First-principles data

r²SCAN gives orthorhombic GeW₂O₆ (Cmcm) a magnetization M of 0.00 μB/atom.
r²SCAN predicts that Zn2SiO4 (I-42d) has a magnetization M of 0.00 μB/atom.
r2SCAN+rVV10 gives 1T-Sc₂CCl₂ a magnetization M of 0.00 μB/atom.
r²SCAN predicts that tetragonal Ca₂YP (P4mm) (remark: the magnetic order is undecided) has a magnetization M of 0.09 μB/atom.
r2SCAN+rVV10 gives Y2ZrGeSe6 (R-3m) a magnetization M of 0.00 μB/atom.
r²SCAN predicts that Co3Zn4 (R-3m) (remark: the magnetic order is undecided) has a magnetization M of 0.74 μB/atom.
r²SCAN predicts that fluorite thorium oxide has a magnetization M of 0.00 μB/atom.
r2SCAN+U predicts that monoclinic Sr₂MnWO₆ (P2₁/c) has a magnetization M of 0.00 μB/atom.
r2SCAN+rVV10 predicts that hexagonal Te₂Se (P6₃mc) has a magnetization M of 0.00 μB/atom.
r²SCAN gives BiPtRhIrO6 (P2/m) a magnetization M of 0.00 μB/atom.
r²SCAN predicts that hexagonal Sc₃AlC₂OF₂ (P6₃mc) has a magnetization M of 0.00 μB/atom.
r²SCAN gives MgInSi (P-3m1) a magnetization M of 0.00 μB/atom.
r²SCAN predicts that monoclinic silicon(II) oxide (C2) has a magnetization M of 0.00 μB/atom.
r²SCAN gives triclinic NiMnO₃ (P1̄) a magnetization M of 0.20 μB/atom. When NiMnO3 (ilmenite, R-3) is measured, the saturation moment per atom is 0.14 μB (approximate, per formula unit).
r²SCAN predicts that orthorhombic TiCuSi (Pnma) has a magnetization M of 0.00 μB/atom.
r²SCAN predicts that trigonal Zn₂Fe₂Tc₂O₉ (P3̄c1) has a magnetization M of 0.00 μB/atom.
r2SCAN+rVV10 gives triclinic AsTeO₄Br (P1̄) a magnetization M of 0.00 μB/atom.
r²SCAN gives tetragonal MnPd₂Al₂ (I4mm) a magnetization M of 0.00 μB/atom.
r2SCAN+D4 gives orthorhombic Bi₅O₇I (Ibca) a magnetization M of 0.00 μB/atom.
r2SCAN+rVV10 gives CaZnUO5 (P-1) a magnetization M of 0.00 μB/atom.
r²SCAN predicts that orthorhombic Na₅BO₄ (I222) has a magnetization M of 0.00 μB/atom.
r2SCAN+rVV10 predicts that monoclinic ordered LaSb₀.₈P₀.₂ (C2/m) has a magnetization M of 0.00 μB/atom.
r²SCAN gives monoclinic In₄C₃PH₁₁F₁₂ (Cm) a magnetization M of 0.00 μB/atom.
r²SCAN gives orthorhombic Ga₄O₃ (Pnnm) a magnetization M of 0.00 μB/atom.